First-principles data

crystal & symmetry & method & strongest infrared line wavenumber [cm-1] & intensity of the strongest infrared line [km/mol] & summed IR intensity ΣI_IR [km/mol] & frequency of the highest polar LO mode [cm-1] \\
\hline
HgCd$_{3}$S$_{4}$ & Pmn2$_{1}$, No. 31 & r²SCAN+rVV10 and r²SCAN & 217 & 804 & 2372 & 300 \\
MnI$_{2}$ (manganese(II) iodide) & P$\bar{3}$m1, No. 164 & r²SCAN+U+rVV10 and HSE06 & 120 & 316 & 366 & 201 \\
Ag$_{2}$SnF$_{7}$ & C2/c, No. 15 & r²SCAN and HSE06 & 361 & 573 & 3083 & 582 \\
Ba$_{2}$BiFeO$_{6}$ & Fm$\bar{3}$m, No. 225 & r²SCAN+U and HSE06 & 220 & 6100 & 10426 & 620 \\